{"formula": "a shorted capacitor of wurtzite Al0.67Sc0.33N (0001) between Ti-ended TiN(111) electrodes", "case": "8 cation planes thick, ordered alloy with zigzag chains of the rarer cation, rock-salt TiN strained to fit the film, abrupt single-domain model, with Sc in place of all the outermost cations at its top interface, at the bottom electrode", "xc": "PBEsol on r²SCAN+rVV10 geometries", "remark": "the same calculation in r2SCAN+rVV10 missed its lab check; the electrode is strained by up to 5.6%; carriers spilled into the film in r2SCAN+rVV10, so barriers and fields reflect a pinned band edge, not the interface; includes any change in the interface's bonding", "ΔΦB for electrons (P away from electrode − P toward electrode) [eV]": -1.22}
{"formula": "a shorted capacitor of wurtzite Al0.67Sc0.33N (0001) between Mo(110) electrodes", "case": "8 cation planes thick, ordered alloy with zigzag chains of the rarer cation, bcc Mo strained to fit the film, abrupt single-domain model, with Nb in place of the metal of the electrode's first plane at its top interface, at the bottom electrode", "xc": "PBEsol on r²SCAN+rVV10 geometries", "remark": "the same calculation in r2SCAN+rVV10 missed its lab check; includes any change in the interface's bonding", "ΔΦB for electrons (P away from electrode − P toward electrode) [eV]": -0.38}
{"formula": "Pca2_1 Hf₀.₅Zr₀.₅O₂(111) ferroelectric capacitor with Pt(111) electrodes under short-circuit boundary conditions", "case": "6 cation planes thick, ordered alloy, fcc Pt strained to fit the film, abrupt single-domain model, polarization counted from cubic fluorite, with 1/2 N added for each outermost cation at its top interface, at the top electrode", "xc": "PBEsol with a finer k-mesh on r²SCAN+rVV10 geometries", "remark": "the same calculation in r2SCAN+rVV10 missed its lab check; an electrode reconstructed; includes any change in the interface's bonding", "ΔΦB for electrons (P away from electrode − P toward electrode) [eV]": 0.69}
{"formula": "shorted capacitor of wurtzite Al0.67Sc0.33N (0001) on Pt(111) and under Hf-ended HfN(111)", "case": "8 cation planes thick, ordered alloy with zigzag chains of the rarer cation, fcc Pt and rock-salt HfN strained to fit the film, abrupt single-domain model, at the top electrode", "xc": "PBEsol with a finer k-mesh on r²SCAN+rVV10 geometries", "remark": "the same calculation in r2SCAN+rVV10 missed its lab check; a band edge may be pinned at the Fermi level; includes any change in the interface's bonding", "ΔΦB for electrons (P away from electrode − P toward electrode) [eV]": 0.47}
{"formula": "a shorted capacitor of wurtzite Al0.67Sc0.33N (0001) between Pd(001) electrodes", "case": "8 cation planes thick, ordered alloy with zigzag chains of the rarer cation, fcc Pd strained to fit the film, abrupt single-domain model", "xc": "TASK on r²SCAN+rVV10 geometries", "remark": "the same calculation in r2SCAN+rVV10 missed its lab check; the electrode is strained by up to 6.7%; an electrode reconstructed; includes any change in the interface's bonding", "ΔΦB for electrons (P away from electrode − P toward electrode) [eV]": 0.63}
{"formula": "RuAl(110)/Pca2_1-Hf₀.₅Zr₀.₅O₂(001)/RuAl(110) heterostructure under short-circuit boundary conditions", "case": "8 cation planes thick, ordered alloy, CsCl-type RuAl strained to fit the film, abrupt single-domain model, polarization counted from cubic fluorite, with 1/2 F added for each outermost cation at its top interface, at the top electrode", "xc": "TASK on r²SCAN+rVV10 geometries", "remark": "the same calculation in r2SCAN+rVV10 missed its lab check; includes any change in the interface's bonding", "ΔΦB for electrons (P away from electrode − P toward electrode) [eV]": -0.76}
{"formula": "NbN(110)/Pca2_1-Hf₀.₅Zr₀.₅O₂(001)/NbN(110) heterostructure under short-circuit boundary conditions", "case": "8 cation planes thick, ordered alloy, rock-salt NbN strained to fit the film, abrupt single-domain model, polarization counted from cubic fluorite", "xc": "PBEsol on r²SCAN+rVV10 geometries", "remark": "the same calculation in r2SCAN+rVV10 missed its lab check; includes any change in the interface's bonding", "ΔΦB for electrons (P away from electrode − P toward electrode) [eV]": 1.44}
{"formula": "a shorted capacitor of polar (Pca21) Hf0.5Zr0.5O2 (001) between Si-ended CoSi2(001) electrodes", "case": "8 cation planes thick, ordered alloy, fluorite-type CoSi2 strained to fit the film, abrupt single-domain model, polarization counted from cubic fluorite, with 1/2 H added for each outermost cation at its top interface, at the bottom electrode", "xc": "LDA on r²SCAN+rVV10 geometries", "remark": "the same calculation in r2SCAN+rVV10 missed its lab check; the electrode is strained by up to 5.1%; includes any change in the interface's bonding", "ΔΦB for electrons (P away from electrode − P toward electrode) [eV]": -0.08}
{"formula": "a shorted capacitor of polar (Pca21) Hf0.5Zr0.5O2 (001) between C-ended TaC(111) electrodes", "case": "8 cation planes thick, ordered alloy, rock-salt TaC strained to fit the film, single domain, polarization counted from cubic fluorite", "xc": "r²SCAN+rVV10", "remark": "this method missed its lab check; an electrode reconstructed; an interface reacted; includes any change in the interface's bonding", "ΔΦB for electrons (P away from electrode − P toward electrode) [eV]": -0.54, "λ_eff [Å]": -0.039}
{"formula": "shorted metal-ferroelectric-metal structure of Pca2_1 ZrO₂(001) with Ti-terminated TiN(111) as top and bottom electrodes", "case": "8 cation planes thick, rock-salt TiN strained to fit the film, abrupt single-domain model, polarization counted from cubic fluorite, with 1 O added for each outermost cation at its top interface, at the bottom electrode", "xc": "RPBE on r²SCAN+rVV10 geometries", "remark": "the same calculation in r2SCAN+rVV10 missed its lab check; includes any change in the interface's bonding", "ΔΦB for electrons (P away from electrode − P toward electrode) [eV]": 0.32}
{"formula": "shorted metal-ferroelectric-metal structure of Pca2_1 Hf₀.₅Zr₀.₅O₂(001) with Mo(110) as top and bottom electrodes", "case": "8 cation planes thick, ordered alloy, bcc Mo strained to fit the film, abrupt single-domain model, polarization counted from cubic fluorite, with Mg in place of all the outermost cations and 1 O removed for each outermost cation at its top interface, at the bottom electrode", "xc": "LDA on r²SCAN+rVV10 geometries", "remark": "the same calculation in r2SCAN+rVV10 missed its lab check; includes any change in the interface's bonding", "ΔΦB for electrons (P away from electrode − P toward electrode) [eV]": 0.29}
{"formula": "shorted metal-ferroelectric-metal structure of Pca2_1 HfO₂(001) with Ti-terminated TiN(111) as top and bottom electrodes", "case": "8 cation planes thick, rock-salt TiN strained to fit the film, abrupt single-domain model, polarization counted from cubic fluorite, with 1/2 O removed and 1/2 F added for each outermost cation at its top interface, at the bottom electrode", "xc": "PBEsol on r²SCAN+rVV10 geometries", "remark": "the same calculation in r2SCAN+rVV10 missed its lab check; includes any change in the interface's bonding", "ΔΦB for electrons (P away from electrode − P toward electrode) [eV]": -0.22}
{"formula": "shorted metal-ferroelectric-metal structure of Pca2_1 Hf₀.₅Zr₀.₅O₂(111) with Ru(0001) as top and bottom electrodes", "case": "6 cation planes thick, ordered alloy, hcp Ru strained to fit the film, abrupt single-domain model, polarization counted from cubic fluorite, with Zn in place of all the outermost cations and 1 O removed for each outermost cation at its top interface, at the bottom electrode", "xc": "RPBE on r²SCAN+rVV10 geometries", "remark": "the same calculation in r2SCAN+rVV10 missed its lab check; includes any change in the interface's bonding", "ΔΦB for electrons (P away from electrode − P toward electrode) [eV]": -0.11}